Simulation summary

## gas-phase dissociative electron attachment e⁻ + C5Me5H → C9H13⁻ (SMILES CC1=C(C)C(C)=C(C)[CH]1) + CH3, parent molecule: pentamethylcyclopentadiene
CCSD(T)//ωB97X-D3(BJ) results
remark: not checked against measurements
thermochemical threshold E_th(0 K): 1.58 eV

## 4H-SiC (space group P63mc), Ag on Si's site, 4H polytype, charge -3, on the Si site with 4 C at 1.88 to 1.89 Å, atom: Si with 4 C at 1.79 to 1.91 Å, 3.2 Å from the defect
HSE06 ΔSCF on r²SCAN geometries results
remark: such values missed their lab check; the frozen core may make Si's shifts 10 to 20% too large
Si 2p binding energy shift with respect to the corresponding site in the pristine bulk: -1.46 eV
ΔE_B(Si 2p) relative to the perfect-crystal Si site average: -1.44 eV

## transition state for F diffusion into Si/Ti-terminated Ti₅Si₃(0001), 4.2 F/nm² (2/cell), weakest-bound adatom, surface ↔ subsurface (≤ 2.15 Å deep), most stable site of each, rest on the surface
rev-vdW-DF2 results
remark: the saddle leads to a state with another adatom moved
maximum host-atom displacement induced by all F atoms in the cell: 0.56 Å
host-lattice strain energy per cell due to all F atoms: 0.77 eV

## beta-silicon nitride, oxygen interstitial complexed with a hafnium dopant on a silicon site, overall spin moment 0 μB when the defect charge is 0, 1 μB when it is -1
DD-r²SCAN results
remark: a lower electronic state was found; one charge is never the lowest (negative U); the carrier changes its orbital on the way; one vibration describes it poorly; such barriers missed their lab check, and real ones can be far lower
Marcus barrier for electron capture in charge state 0: 0.07 eV
classical hole trapping barrier from configuration-coordinate potential energy curves, defect charge -1 before capture: 0.02 eV
ΔE_b for h⁺ capture (Marcus), initial charge state -1: 0.00 eV

## the aqueous cleavage of the Ge-O bond of Ge(OGeH3)2(OH)-OGeH3 (a cluster model of GeO2) by F⁻, 3 further explicit waters, etchant at 1 mol/L, associative path
ωB97M-V/C-PCM//B3LYP-D4 results
remark: this method missed its lab check; the change with temperature is unreliable
base-10 logarithm of the per-bond Eyring rate in s⁻¹ at 80 °C and an etchant concentration of 1 mol L⁻¹: 1.8

## non-crystalline Ga-Zn oxide of metal composition Ga:Zn = 1:1, O atom (bonded to 2 Ga and 1 Zn; 4.00 Å from the defect) at interstitial H (charge -1; as H on metal; nearest metals Zn at 1.6 Å, Zn at 1.7 Å, Ga at 3.2 Å, Ga at 3.2 Å and Ga at 3.5 Å)
HSE06 on r²SCAN geometries results
remark: such values missed their lab check; a learned potential made the glass; usually not the lowest form at this charge; includes a lasting rearrangement of the glass
¹⁷O quadrupolar coupling constant C_Q: 4.09 MHz

## Al₂O₃ on (0001) GaN, Ga vacancy (charge +2; spin moment 1 μB; 3.4 Å into the GaN from the interface at the Ga face (0001) of GaN; nearest its centre are N at 0.7 Å, N at 1.7 Å and N at 1.8 Å) in a stack
PBEsol on HSE06 geometries results
remark: atoms' shifts narrowly missed their lab check; one small model of the interface; the glass has partly ordered; includes a wider rearrangement of the stack; atoms move off their sites
initial-state ΔBE(Ga 2p) due to the defect (avg. of 2 atoms, higher ΔBE of 2 site types 3.0 Å from defect center): 0.71 eV
initial-state Ga 2p binding-energy shift caused by the defect (one atom 3.2 Å from the defect's centre, the 5th highest in value of 5 sorts there): -0.24 eV
initial-state Ga 2p binding-energy shift caused by the defect (one atom 3.2 Å from the defect's centre, the 4th highest in value of 5 sorts there): -0.16 eV
mean defect-induced initial-state ΔE_B(Ga 2p) over 2 atoms 3.2 Å from the defect's centre (3rd highest of 5 groups there): 0.32 eV
defect-induced Ga 2p core-level binding energy shift (initial-state approximation, single atom at 3.2 Å from the defect centre, 2nd highest in value of 5 groups there): 0.47 eV
defect-induced initial-state Ga 2p binding-energy shift for one atom 3.2 Å from the defect center (highest value among 5 site types at that distance): 0.91 eV

## solid Pb(C12H28NP2Se2)2 (C12H28NP2Se2 has SMILES CC(C)P(=[Se])(N=P([Se-])(C(C)C)C(C)C)C(C)C), molecular solid, space group: C2/c, formula units per primitive cell: 4
PBE0-D4//rev-vdW-DF2 results
remark: the same calculation in rev-vdW-DF2 missed its lab check on differences between like compounds
energy of sublimation in the static-lattice approximation: 201.1 kJ mol⁻¹
ΔH_sub(298 K) estimated as ΔE_static − 2RT: 196.2 kJ mol⁻¹
van der Waals (D4) contribution to the static-lattice sublimation energy: 215.5 kJ mol⁻¹